Calculated properties

We ran rVV10 on TaHf₂Se₄Te₂ [P3m1] (-0.5% [11̄00] uniaxial strain) (remark: without LO-TO splitting) and found that its highest optical phonon frequency at Γ is 219 1/cm.